Simulation summary

* non-crystalline In–Ga–Zn oxide with [In]:[Ga]:[Zn] = 1:1:4, O atom (bonded to 1 In, 2 Ga and 1 Zn; 3.97 Å from the defect) at an O vacancy holding one H (charge +1; as H on metal; the missing O was bonded to 1 In, 1 Ga and 1 Zn; nearest metals In at 1.8 Å, Zn at 2.5 Å, Ga at 2.6 Å, In at 3.2 Å and Zn at 3.4 Å): LAK on r2SCAN geometries (remark: such values missed their lab check; a learned potential made the glass; the sign means little, as η is near 1) oxygen-17 quadrupolar coupling C_Q -2.81 MHz
* 4H-silicon carbide [No. 186], Fᵢ-P_C complex, ground-state configuration in each charge state: HSE06 (remark: not checked against measurements) minimum principal component of the elastic dipole tensor for q = 0 (positive = expansive) 27.1 eV, middle principal value of the elastic dipole tensor Pij at q = 0 (positive = expands the crystal) 28.5 eV, largest principal value of the elastic dipole tensor in charge state 0 (positive for lattice expansion) 29.7 eV
* freestanding (011)-oriented HfO₂ thin film 8 cation layers thick, cut from the ferroelectric orthorhombic Pca2_1 phase, [001] polar axis, 1×2 in-plane cell, 1 OH⁻ per 74 Å² cell bound to the positive side, each balanced by one H⁺ bound to the negative side: r2SCAN on r2SCAN+rVV10 geometries (remark: not checked against measurements; includes the effect of the field from its faces' net charge) surface excess energy per unit area relative to the parent crystal and gaseous H₂O at 0 K, averaged over both sides 1.538 J/m², energy with respect to the bulk monoclinic (P21/c) phase and isolated H₂O at 0 K 507.3 meV per cation
* gaseous Rh(SiH3)(CO)2, name: dicarbonyl(silyl)rhodium: ωB97X-D3(BJ) stockholder (Hirshfeld) charge on Rh 0.10 e, total charge of the silyl moiety in the Hirshfeld scheme -0.09 e, charge per CO ligand (Hirshfeld) 0.00 e
* β-silicon nitride, Hf_Si, charge -1, spin 1/2, about Cs symmetry, nucleus: N with 3 Si at 1.72 to 1.76 Å, 3.19 Å from the atom with the most spin: DD-PBE0 on HSE06 geometries ¹⁴N Fermi contact hyperfine constant 34.3 MHz, b(¹⁴N) in A∥ = a + 2b 1.80 MHz, e²Qq/h (¹⁴N) -2.07 MHz, N↑ − N↓ in the atom's Voronoi cell 0.064 electrons
* amorphous Si₂N₂O with surface coverages of 1.7 nm⁻² for NH₂, 3.4 nm⁻² for OH and 3.4 nm⁻² for NH, reaction AsH3 → AsH2* + H* (with the H going to the surface's N or O, opening one of the surface's Si-N bonds), in-plane cell area 1.18 nm²: r2SCAN+rVV10 (remark: one patch of a glass that a learned potential made; the slab has a lower form) H–N separation at the saddle point for the bond that forms 1.03 Å, As–Si separation at the saddle point for the bond that forms 3.09 Å, dTS(As–H) of the bond cleaved in the reaction 2.80 Å, dTS(N–Si) of the bond cleaved in the reaction 1.92 Å, lower bound on the imaginary frequency along the reaction coordinate at the transition state 85 cm^-1, zero-point energy correction to the transition-state energy relative to the separated reactants 0.14 eV
* rhombohedral ZnInGaO₄ (indium gallium zinc oxide) [No. 160], Cr_In, ordered structure, neutral charge state, 3 unpaired electrons: r2SCAN off-center displacement of Cr 0.01 Å
* N incorporated interstitially just under the mixed Ni–Si termination of NiSi(111), axes b < a < c, 1.3 N atoms/nm², most stable site up to 2.15 Å deep: rev-vdW-DF2 maximum host-atom displacement Δr_max 0.85 Å, host deformation energy 1.79 eV
* Co/Si-terminated CoSi(100) with one Co atom 0.9 Å below the surface replaced by C, C does not stay on-site when relaxed: rev-vdW-DF2 height h of C above the top atoms of the bare surface -0.05 Å, distance of C from the ideal lattice position 2.03 Å, minimum C–Si interatomic distance 1.76 Å, minimum C–Co interatomic distance 1.97 Å, net Bader charge of C -1.88 e, maximum host-atom displacement Δr_max 0.62 Å
* gaseous BH(NMe2)2, name: bis(dimethylamino)borane: r2SCAN-D4//ωB97X-D3(BJ) (remark: this method's mean absolute error is over its lab check's limit) first vertical ionization energy 7.38 eV
* a single Ru adatom at a B step (with a triangular microfacet), with Mn in every third site of its edge, of Ru(0001): transition-state theory on r2SCAN+rVV10 with PBEsol's prefactor (remark: this method missed its lab check on barriers; the program warned about an electronic state; functionals disagree on its spin; the added element's arrangement is assumed) on-terrace surface-diffusion hopping rate per path at 25 °C 390 s⁻¹, on-terrace surface-diffusion hopping rate per path at 100 °C 39000 s⁻¹, on-terrace surface-diffusion hopping rate per path at 250 °C 7.6e+06 s⁻¹, on-terrace surface-diffusion hopping rate per path at 400 °C 1.4e+08 s⁻¹
* reaction RhCl₃(g) + Si₂H₆(g) → Rh(SiH₃)Cl₂(g) + SiH₃Cl(g): PBE0-D3(BJ) on a saddle from the learned potential OrbMol-v2 (remark: not checked against measurements; DFT didn't confirm this saddle; a ground state's spin is unsure) transition-state electronic energy relative to the separated reactants (triplet path) -75.0 kJ/mol
* Si(100)-(2×1) surface with every surface dimer terminated by one Cl per atom, etch step (*Ge)SiCl3 + *Ge-Cl → *Ge-*Ge + SiCl4(g) (SiCl4 leaving, with a neighbour's Cl; once the site has reacted with 2 Cl2; Ge in place of three of the site's Si neighbours), 1.18 nm² slab cell: RPBE//r2SCAN+rVV10 (remark: r2SCAN+rVV10 missed its lab check on barriers; includes the strain of a crowded layer) reaction barrier 0.02 eV
* gas-phase ion-pair formation e⁻ + CH2(SiMe3)2 → CH2SiMe3⁻ + SiMe3⁺ + e⁻, parent molecule: bis(trimethylsilyl)methane: PBE0-D3(BJ)//ωB97X-D3(BJ) (remark: not checked against measurements) reaction threshold energy from thermochemistry at 0 K 9.30 eV
* amorphous oxide of In and Zn in the atomic ratio 1:5, Zn atom (bonded to 5 O at 2.00 to 2.29 Å), pristine structure from quench run 2: r2SCAN (remark: such values missed their lab check; a learned potential made the glass) C_Q(⁶⁷Zn) 14.5 MHz, electric field gradient asymmetry parameter 0.81
* interstitial H in amorphous In-Zn oxide (In:Zn = 1:2), mean over samples: r2SCAN (remark: a learned potential made the glass; not checked against measurements; the RPA puts such levels lower in energy) (+1/-1) transition level below the conduction band minimum (most stable site for each charge state, hydride only for charge -1) -1.24 eV
* glassy TiO₂, one Ne atom, at the migration bottleneck of one glass model, inside a ring with 5 Ti and 5 O members, centred 1.34 Å from the nearest atom before gas insertion, tightest contact 2.27 Å from guest Ne to host O: r2SCAN+rVV10 (remark: a learned potential made the glass; bonds of the glass change; the top is approximate, as no saddle converged) hop distance over the barrier 4.0 Å, largest net host-atom displacement for the hop across the barrier 0.5 Å, Em of that single hop from its higher-energy site (coarser settings) 0.74 eV, single-jump Ea from the more stable side (coarser settings) 1.11 eV
* gas-phase negative ion formation via e⁻ + CoClBr → CoBr⁻ + Cl: PBE0-D3(BJ)//ωB97X-D3(BJ) (remark: not checked against measurements; a ground state's spin is unsure) reaction threshold energy from thermochemistry at 0 K 2.71 eV
* Si3≡C• dangling bond near the SiO₂/4H-SiC polar-face interfaces, model 4, d = 1.0 Å into 4H-SiC, interface 2: SiO₂/C-face 4H-SiC(0001̄): HSE06 (remark: one site in one model; this method failed its lab check) E_vert(0 → -1) − EV in 4H-SiC 2.26 eV, energy gained by relaxing the defect in charge state -1 from the geometry of charge state 0 0.59 eV, E_vert(-1 → 0) − EV in 4H-SiC 1.08 eV, energy gained by relaxing the defect in charge state 0 from the geometry of charge state -1 0.59 eV, ΔQ between the relaxed geometries of charge states 0 and -1 1.3 amu^½ Å
* first transition state in the aqueous cleavage of the Si-O bond of Si(OH)3-OAl(OH)3⁻ (a cluster model of a silicate of Al) by HF2⁻, 3 further explicit waters, etchant at 1 mol/L, associative path; at this point: Si-F forms: B3LYP-D4/C-PCM (remark: continuum solvation is poor at so high a charge) length of the Si–O bond to the leaving group 1.620 Å, magnitude of the unstable-mode frequency 160 cm^-1, Si-F distance (forming bond) 2.085 Å, forming bond–leaving group bond angle 87 °
* the reaction cyclo[C(CHCH2)CHCHCHCH]* → cyclo[C(CHCH)CHCHCHCH]* + H* on Rh(111): harmonic transition-state theory on RPBE//rev-vdW-DF2 log10 of the rate constant of the forward reaction in s⁻¹ at 200 °C 7.4, log10 of the rate constant of the forward reaction in s⁻¹ at 300 °C 8.4, log10 of the rate constant of the forward reaction in s⁻¹ at 400 °C 9.1, lg(k_rev/s⁻¹) at 300 °C, site-normalised, unit coverages 8.2
* gas-phase reaction Co(CO)2(NO)(SMe2) → Co(CO)2(NO) + Me2S: a collision-limit estimate on r2SCAN-D4//PBE0-D3(BJ) (remark: not checked against measurements; the program warned about an electronic state) log10 k∞ (s⁻¹), upper bound, 200 °C 3.3, log10 k∞ (s⁻¹), upper bound, 300 °C 6.0, log10 k∞ (s⁻¹), upper bound, 400 °C 7.8
* loss of one O atom from adsorbed CH₃C(N)(O)N to the Cu(111) surface, leaving CH₃C(N)N* and O*: RPBE//rev-vdW-DF2 activation barrier relative to the adsorbed reactant 0.20 eV
* aqueous oxidation of the Si-Sb bond of SiH2(OH)-SbH2 (a cluster model of antimony-doped silicon) by H2O2, +3 explicit H2O, 1 M etchant, 1-step oxidation, alternative to the lowest route found: DLPNO-CCSD(T)/CBS//B3LYP-D4 plus ωB97M-V/SMD solvation (remark: this method missed its lab check) largest free energy barrier at 25 °C measured from the reactants or any preceding minimum 98.3 kJ mol⁻¹
* adsorbed H on the Cl-saturated Ge(111) surface, one Cl per surface Ge atom, adsorbate loading of 0.80 per nm²: r2SCAN+rVV10 (remark: distant slab atoms move, so it may depend on the cell's size; at best metastable, as a reacted form is lower in r2SCAN+rVV10) min. d(H–Ge), adsorbate H to surface Ge 1.54 Å
* Al₂O₃ (amorphous, 7.2 surface F per nm²), reaction MoOCl4 → MoOCl3* + Cl*, in-plane cell area 1.11 nm²: r2SCAN+rVV10 (remark: one patch of a glass that a learned potential made; the slab has a lower form) Mo–F separation at the saddle point for the bond that forms 2.12 Å, Cl–Al separation at the saddle point for the bond that forms 2.30 Å, dTS(Mo–Cl) of the bond cleaved in the reaction 2.80 Å, lower bound on the imaginary frequency along the reaction coordinate at the transition state 42 cm^-1
* gas-phase silylation Ru(C2H5)Cp(CO)2 + Si2H6 → Ru(SiH3)Cp(CO)2 + SiH3CH2CH3: transition-state theory with Eckart tunneling on ωB97M-V//ωB97X-D3(BJ) (remark: not checked against measurements; part of the path wasn't followed, so the barrier may be higher) log10 of the per-collision reaction probability at 100 °C in the high-pressure limit -30.0, log10 of the per-collision reaction probability at 200 °C in the high-pressure limit -25.0, log10 of the per-collision reaction probability at 300 °C in the high-pressure limit -21.7, log10 of the per-collision reaction probability at 400 °C in the high-pressure limit -19.3
* bare RuAl (110) substrate, C atom (in C10H9Ru; bonded to 2 C and Ru, and to Ru of the surface) of reacted RuCp2 (split into C10H9Ru (on Al and Ru) and H (on Ru)), coverage = 1.00/nm2: r2SCAN+rVV10 (remark: other products may be lower) shortest C–C bond length 1.44 Å, maximum C–C bond length 1.46 Å, C–Ru bond length 2.35 Å, length of the C-Ru bond to the substrate 2.05 Å, height relative to the topmost heavy atom of the surface before adsorption 1.9 Å
* the gas-phase ion-pair formation e⁻ + VOCl → VCl⁺ + O⁻ + e⁻: r2SCAN-D4//ωB97X-D3(BJ) (remark: not checked against measurements) reaction threshold energy from thermochemistry at 0 K 12.54 eV
* FSG (SiOF) with 7 at.% F (modeled as Si₃₆F₈O₆₈), one NH3 molecule, guest in the most stable position of one cell, its centre 2.38 Å from the nearest atom of the empty glass, nearest guest–host pair N–Si at 2.05 Å: PBE0-D3(BJ) on r2SCAN+rVV10 geometries (remark: not checked against measurements; the glass is a bond-switching model) ΔE_sol (free gas → dissolved state, negative if exothermic) -0.61 eV
* Ti(cyclo[CCHCHCHCH])(CH3)2Cp adsorbed on Si-terminated TiSi(210) (axes b < c < a): rev-vdW-DF2 (remark: this method missed its lab check) formation energy, ΔE_form, using solid Ti, CH₄ gas and H₂ gas as references 10.08 eV
* isolated neutral Na–Ar atom pair, lowest-lying state found, measured from the free-atom dissociation limit: scalar-relativistic PBE0 (remark: not checked against measurements) potential energy of interaction with the atoms 0.4 Å apart 962.1 eV, potential energy of interaction with the atoms 0.45 Å apart 730.7 eV, potential energy of interaction with the atoms 0.5 Å apart 544.0 eV, potential energy of interaction with the atoms 0.6 Å apart 306.5 eV, potential energy of interaction with the atoms 0.7 Å apart 183.8 eV, potential energy of interaction with the atoms 0.8 Å apart 117.7 eV